bare Mo(110), band of the antisymmetric C-H stretch of CH3 bonded to Si (2 modes per cell) at the reacting site after the step SiHMe3 → SiMe3* + H*, 1.1 nm² cell; r²SCAN+rVV10 (remark: such values missed their lab check in r2SCAN+rVV10; the product may have lower forms); lowest harmonic frequency in the band: 3084 cm^-1; highest harmonic normal-mode frequency within the band: 3113 cm^-1
(101) face of α-cristobalite SiO2 bearing 2.4 –OSi(CH3)3 and 2.4 –OH groups per square nanometer, band of the umbrella of CH3 bonded to Si (3 modes per cell) at the reacting site before the step O-H* + HfCl4 → O-HfCl3* + HCl, 1.6 nm² cell; r²SCAN+rVV10 (remark: such values missed their lab check in r2SCAN+rVV10; one of several forms of this termination); lowest harmonic frequency in the band: 1266 cm^-1; highest harmonic normal-mode frequency within the band: 1272 cm^-1
bare Ru(0001), band of the C-H stretch of CH3 bonded to N (the higher in wavenumber of 2 such; 2 modes per cell) at the reacting site before the step SiMe3* → SiMe2* + Me* (earlier: SiMe3(NMe2) dissociates at its bond to NMe2), 1.0 nm² cell; r²SCAN+rVV10 (remark: such values missed their lab check in r2SCAN+rVV10); lowest harmonic frequency in the band: 2962 cm^-1; highest harmonic normal-mode frequency within the band: 2968 cm^-1
(SH + H)/Ge(100)-(2×1) with one pair on every dimer and all pairs oriented alike along the row, band of the Ge-S stretch of SH bonded to Ge (2 modes per cell) at the reacting site before the step S-H* + SiMe3(NMe2) → S-SiMe3* + HNMe2, 1.3 nm² cell; r²SCAN+rVV10; lowest harmonic frequency in the band: 360 cm^-1; highest harmonic normal-mode frequency within the band: 380 cm^-1
bare copper (111) substrate, band of the bend of CH bonded to two C and Ru (mixed with the skeletal bend at CH bonded to two C and Cu; bend of CH bonded to two C and Cu; the 6th highest in wavenumber of 6 such; 6 modes per cell) at the reacting site after the step RuCp2 → Ru(C5H5)* + C5H5*, 0.9 nm² cell; r²SCAN+rVV10 (remark: such values missed their lab check in r2SCAN+rVV10; the product may have lower forms); lowest harmonic frequency in the band: 807 cm^-1; highest harmonic normal-mode frequency within the band: 830 cm^-1
amorphous InGaZnO4 with 6.9 OH per nm², band of the rock of CH3 bonded to C (mixed with the twist of CH2 bonded to C and Zn; the lower in wavenumber of 2 such; 2 modes per cell) at the reacting site after the step O-H* + ZnEt2 → O-ZnEt* + C2H6, 1.2 nm² cell; r²SCAN+rVV10 (remark: such values missed their lab check in r2SCAN+rVV10; one small patch, and a learned potential made the glass; noisy force constants; the product may have lower forms); lowest harmonic frequency in the band: 942 cm^-1; highest harmonic normal-mode frequency within the band: 960 cm^-1
hydroxyl-terminated α-Al2O3(0001) (15.3 μ-OH/nm²), band of the bend of CH bonded to two C and Ru (mixed with the bend of OH bonded to two Al; the 5th highest in wavenumber of 5 such; 5 modes per cell) at the reacting site after the step O-H* + Ru(EtCp)2 → O-Ru(EtCp)* + EtCpH, 1.4 nm² cell; r²SCAN+rVV10 (remark: such values missed their lab check in r2SCAN+rVV10; the product may have lower forms); lowest harmonic frequency in the band: 779 cm^-1; highest harmonic normal-mode frequency within the band: 831 cm^-1
(OH + H)/Si(100)-(2×1) with one pair on every dimer and all pairs oriented alike along the row, band of the rock of CH3 bonded to C (mixed with the rock of CH3 bonded to N; the highest in wavenumber of 3 such; 2 modes per cell) at the reacting site after the step O-H* + Hf(NEtMe)4 → O-Hf(NEtMe)3* + HNEtMe, 1.2 nm² cell; r²SCAN+rVV10 (remark: the product may have lower forms); lowest harmonic frequency in the band: 1088 cm^-1; highest harmonic normal-mode frequency within the band: 1106 cm^-1; harmonic frequency ω seen with the IR field perpendicular to the surface plane: 1098 cm^-1; harmonic wavenumber for an electric field parallel to the surface: 1104 cm^-1